Computed values

compound	space group	theory	average electron effective mass [m₀]
Sr₂HgAs₂	No. 36	r2SCAN+rVV10	0.12
TaO₂F	No. 9	r2SCAN	0.78